Computed values

Within LC-ωPBE-D3(BJ)/SMD//B3LYP-D4, acid hydrolysis of the Si–N bond in the SiCN cluster model SiF3-N(CH3)2 by aqueous H3O⁺ (with 3 extra explicit water molecules and 1 M etchant, via an associative route) (remark: this method missed its lab check; ωB97M-V's Si-N barriers are far below those from measured etch rates) is found to have a Gibbs free energy barrier at 25 °C (largest rise from the reactants or any preceding minimum, including off-path minima) of 63.3 kJ/mol and a log10 of the Eyring rate constant per bond (s⁻¹) at 25 °C and 1 M etchant of 1.7.